{"formula": "Li1 P1 Sr1", "sg": "P4/nmm", "xc": "r²SCAN", "mean atomic volume [Å³/atom]": 21.8}